Simulation summary

| Crystal | Case | Method | Remark | Shortest bond length Mo-Mo [Å] | Longest bond length Mo-Mo [Å] | Bond length Mo-C (to the adsorbate) [Å] | Bond length Mo-Al (to the adsorbate) [Å] |
|---|---|---|---|---|---|---|---|
| bare Mo(110) | surface Mo atom (bonded to 10 Mo, and to C and Al of the adsorbate; 0.1 Å above the adsorbate-free surface's top heavy atom) beside the adsorbed product of the step AlMe* → Al* + Me* (earlier: AlMe3 monomer dissociates at its bond to Me, then the fragment gives Me to the face), coverage 0.89 per nm² | r2SCAN+rVV10 | the product may have lower forms | 2.70 | 3.20 | 2.32 | 2.92 |